First-principles data

Calculations on O2 S1 Sr2 Te1 Zn2 (space group P3m1, trigonal) with HSE06 + SOC yield a undoped carriers of each sign (900 K) of 9.2e+15 per cm³.
Calculations on Ba1 Cu2 S1 Se3 Si1 (space group P1, triclinic) with r2SCAN+rVV10 and r2SCAN yield a strongest Raman line of 263 cm-1, a strongest Raman line percent of area of 26, a strongest Raman line efficiency of 1200 ×10⁻⁹ per cm per sr, a total Raman efficiency of 4700 ×10⁻⁹ per cm per sr and a mean electronic permittivity of 6.39.